First-principles data

LuAuSSe in R-3m, #166
functional: PET-OMAD-S (machine-learned potential)
remark: without LO-TO splitting
highest Γ-point phonon frequency: 279 cm^-1

LaIrGeN in P4/nmm, #129
functional: PBEsol
C33: 308.8 GPa
C44: 70.35 GPa
ν_VRH: 0.301
polycrystalline longitudinal sound velocity: 5.001 km/s
aggregate shear-wave velocity V_S: 2.666 km/s
Debye temperature (elastic): 344.0 K